1. Ca2Ti3O8 [C2/m], temperature: 300, mass of: Ti, mass: 118.7: Boltzmann equation in PET-MAD, on a structure that the potential relaxed and DFT didn't, with Ti's mass set to 118.7 share of the lattice thermal conductivity that is tunnelling between modes at 300 K by the Boltzmann equation in a learned potential, with one element's mass changed 20.49 %, share of the heat-carrying phonons' scattering that is by four-phonon collisions at 300 K by the Boltzmann equation in a learned potential, with one element's mass changed 16.6 %, free path beyond which half of the heat is carried at 300 K by the Boltzmann equation in a learned potential, with one element's mass changed 10.2 nm, lattice thermal conductivity along a at 300 K by the Boltzmann equation in a learned potential, with one element's mass changed 2.41 W/(m K), lattice thermal conductivity along b at 300 K by the Boltzmann equation in a learned potential, with one element's mass changed 3.44 W/(m K), lattice thermal conductivity along c at 300 K by the Boltzmann equation in a learned potential, with one element's mass changed 3.64 W/(m K)
2. magnesium metaborate (MgB2O4) [C2/c], temperature: 300, mass of: Mg, mass: 50.9: Boltzmann equation in PET-MAD, on a structure that the potential relaxed and DFT didn't, with Mg's mass set to 50.9 share of the lattice thermal conductivity that is tunnelling between modes at 300 K by the Boltzmann equation in a learned potential, with one element's mass changed 3.53 %, share of the heat-carrying phonons' scattering that is by four-phonon collisions at 300 K by the Boltzmann equation in a learned potential, with one element's mass changed 5.9 %, free path beyond which half of the heat is carried at 300 K by the Boltzmann equation in a learned potential, with one element's mass changed 18.4 nm, lattice thermal conductivity along a at 300 K by the Boltzmann equation in a learned potential, with one element's mass changed 8.99 W/(m K), lattice thermal conductivity along b at 300 K by the Boltzmann equation in a learned potential, with one element's mass changed 12.56 W/(m K), lattice thermal conductivity along c at 300 K by the Boltzmann equation in a learned potential, with one element's mass changed 17.85 W/(m K)
3. BaSn2P2 [R-3m], temperature: 300, mass of: P, mass: 75.0: Boltzmann equation in PET-MAD, on a structure that the potential relaxed and DFT didn't, with P's mass set to 75 share of the lattice thermal conductivity that is tunnelling between modes at 300 K by the Boltzmann equation in a learned potential, with one element's mass changed 2.69 %, share of the heat-carrying phonons' scattering that is by four-phonon collisions at 300 K by the Boltzmann equation in a learned potential, with one element's mass changed 7.1 %, free path beyond which half of the heat is carried at 300 K by the Boltzmann equation in a learned potential, with one element's mass changed 20.9 nm, lattice thermal conductivity along a at 300 K by the Boltzmann equation in a learned potential, with one element's mass changed 4.10 W/(m K), lattice thermal conductivity along b at 300 K by the Boltzmann equation in a learned potential, with one element's mass changed 4.10 W/(m K), lattice thermal conductivity along c at 300 K by the Boltzmann equation in a learned potential, with one element's mass changed 2.06 W/(m K)
4. yttrium tantalate (YTaO4) [P2/c], temperature: 300, mass of: Y, mass: 175.0: Boltzmann equation in PET-MAD, on a structure that the potential relaxed and DFT didn't, with Y's mass set to 175 share of the lattice thermal conductivity that is tunnelling between modes at 300 K by the Boltzmann equation in a learned potential, with one element's mass changed 4.71 %, share of the heat-carrying phonons' scattering that is by four-phonon collisions at 300 K by the Boltzmann equation in a learned potential, with one element's mass changed 2.9 %, free path beyond which half of the heat is carried at 300 K by the Boltzmann equation in a learned potential, with one element's mass changed 23.8 nm, lattice thermal conductivity along a at 300 K by the Boltzmann equation in a learned potential, with one element's mass changed 7.64 W/(m K), lattice thermal conductivity along b at 300 K by the Boltzmann equation in a learned potential, with one element's mass changed 4.64 W/(m K), lattice thermal conductivity along c at 300 K by the Boltzmann equation in a learned potential, with one element's mass changed 7.73 W/(m K)
5. InGaO3 [P63/mmc], temperature: 300, mass of: Ga, mass: 27.0: Boltzmann equation in PET-MAD, on a structure that the potential relaxed and DFT didn't, with Ga's mass set to 27 share of the lattice thermal conductivity that is tunnelling between modes at 300 K by the Boltzmann equation in a learned potential, with one element's mass changed 2.00 %, share of the heat-carrying phonons' scattering that is by four-phonon collisions at 300 K by the Boltzmann equation in a learned potential, with one element's mass changed 4.0 %, free path beyond which half of the heat is carried at 300 K by the Boltzmann equation in a learned potential, with one element's mass changed 67.9 nm, lattice thermal conductivity along a at 300 K by the Boltzmann equation in a learned potential, with one element's mass changed 23.61 W/(m K), lattice thermal conductivity along b at 300 K by the Boltzmann equation in a learned potential, with one element's mass changed 23.61 W/(m K), lattice thermal conductivity along c at 300 K by the Boltzmann equation in a learned potential, with one element's mass changed 19.41 W/(m K)